{"formula": "orthorhombic SnSiO4", "sg": "Cmmm, No. 65", "case": "(001) in-plane biaxial strain of -1%", "xc": "GW (G0W0 from PBEsol)", "calculated band gap [eV]": 4.4}